| Formula | Space group | Case | Method | Remark | Result | lab value |
|---|---|---|---|---|---|---|
| HgO | P3₂21 | (101̄0) biaxial strain, ε = +0.75% | DSH | - | calculated bandgap energy 3.29 eV | unstrained HgO (montroydite, Pnma): band gap = 1.9 eV |
| HgCdSTe | R3m | - | DFT (PBEsol) | - | lowest ω_opt(Γ) (< 0 if imaginary) 19.41 cm-1 | - |
| Ti₂TaAl₃ | Cmmm | - | DFT (LDA) | - | spectral reflectance at 589 nm 52.35 %; refractive index at 589 nm 3.116; imaginary part of the refractive index at 589 nm 3.036; refractive index at 193 nm 1.820; imaginary part of the refractive index at 193 nm 2.919 | - |
| Ca₂NiLi₃Ga₄ | P4̄m2 | - | MACE-MPA-0 (machine-learned potential) | without LO-TO splitting | ω_max(Γ) 434 cm-1 | - |
| CoSbTe | Pmn21 | - | MACE-MPA-0 (machine-learned potential) | - | K_0 97 GPa | - |
| HgZn₃S₄ | R3m | - | AM05 | doubtful: it includes the strain energy of another functional's geometry | E_form -0.52 eV per atom | - |
| BaPbCl₄ | P4/mmm | - | DFT (LDA) | - | K_0 51 GPa | - |
| MoPd9Au2 | I4/mmm | - | TM | - | DOS within ~0.4 eV of E_F 1.008 states/eV per atom | - |
| Ca3In2O6 | I4/mmm | - | SevenNet-0 (machine-learned potential) | - | E_form -2.17 eV per atom | - |
| K₂MnGeF₆ | R3̄ | all spins aligned parallel | hybrid DFT (HSE06) | - | magnetic moment 0.50 μB/atom | - |
| Ca₂Al₃Ga₅ | C222 | - | DFT (r2SCAN) | - | mean atomic volume 19.8 A^3/atom | - |
| YAgTe2 | C2/m | - | DFT (r2SCAN) | - | v_t (polycrystal) 1.698 km/s; elastic-constant Debye temperature T_D 179.1 K | - |
| LaZnAl | P63mc | +1.12% shear strain between [11-20] and [1-100] | DFT (r2SCAN) | - | strain energy per atom 0.428 meV per atom; shear stress 0.484 GPa | - |
| TiRuBr₆ | P3̄1m | (0001) biaxial strain, ε = -0.5% | hybrid DFT (HSE06) | - | calculated bandgap energy 1.44 eV | - |
| Ti₂ScN | R3m | with the lattice vectors of Ti₂InN | hybrid DFT (HSE06) | - | calculated bandgap energy 0.00 eV | - |
| Pb₂GeO₄ | Pnma | with the lattice vectors of Pb₂SiO₄ | DFT (r2SCAN) | - | hole effective mass m_h* harmonically averaged over directions 1.265 m_0 | - |
| In₂SnS₄ | Cmcm | with the lattice vectors of Sc₂SnS₄ | hybrid DFT (HSE06) | - | calculated smallest valence-to-conduction band gap at the same k-point 1.332 eV | - |
| VClBr₃ | Pmn2₁ | P = 2 GPa | DFT (LDA) | - | DOS within ~0.2 eV of E_F 0.881 states/eV per atom; DOS spin polarization near E_F 100 %; largest atomic spin magnetic moment 1.045 μB | - |
| Na2O | P63mc | - | DFT (r2SCAN) | - | volumetric mass density 2.449 g cm⁻³; mean nearest-neighbour distance 2.320 Å; a 3.757 Å; lattice constant c 6.875 Å; min. NN distance for Na 2.305 Å | Na2O (Fm-3m): density = 2.36 g/cm³ |
| Ag₂FeSnS₄ | Fmm2 | (001) biaxial strain, ε = -2% | SevenNet-0 (machine-learned potential) | - | strain energy per atom 2.435 meV per atom; average of the two in-plane principal stresses (tension taken as positive) -0.829 GPa | - |
| C₆H₁₈Cr₂N₁₂ | R3̄ | P = 2 GPa | rVV10 | - | mean atomic volume 9.3 A^3/atom | - |
| RuIrNi₂Al₄ | Pmm2 | - | DFT (PBEsol) | - | DOS within ~0.2 eV of E_F 0.438 states/eV per atom | - |
| SiCl3 | R-3 | - | DD-r²SCANH | - | calculated smallest valence-to-conduction band gap at the same k-point 8.727 eV | - |
| MnGe₄Se₅ | Immm | - | DFT (PBEsol) | - | magnetic moment 0.50 μB/atom | - |